Computed values

A Zn atom (bonded to 4 O; 3.84 Å from the defect) at an O vacancy holding one H (charge +1; as H on metal; the missing O was bonded to 2 In and 1 Ga; nearest metals In at 2.1 Å, In at 2.2 Å, Ga at 2.9 Å, Zn at 3.8 Å and Zn at 4.1 Å) in low-density non-crystalline InGaZnO$_4$ (mass density 5.53 g/cm³) was studied in HSE06 on r2SCAN geometries (remark: such values missed their lab check; a learned potential made the glass), where its C_Q (e²qQ/h) of ⁶⁷Zn equals -8.8 MHz.
Within r2SCAN meta-GGA, a Zn atom (bonded to 4 O; to 5 O without the defect; 3.99 Å from the defect) at an O vacancy holding one H (charge -1; as H on metal; the missing O was bonded to 2 In and 2 Zn; nearest metals Zn at 1.6 Å, In at 1.9 Å, Zn at 2.3 Å, In at 2.8 Å and Zn at 3.5 Å) in amorphous In-Ga-Zn-O (In:Ga:Zn = 1:1:2) (remark: such values missed their lab check; a learned potential made the glass; metals trap two of the electrons, and in HSE06 such forms are almost never as stable as charge +1; the sign means little, as η is near 1) is found to have a C_Q (e²qQ/h) of ⁶⁷Zn of 11.1 MHz and an electric field gradient asymmetry parameter of 0.96.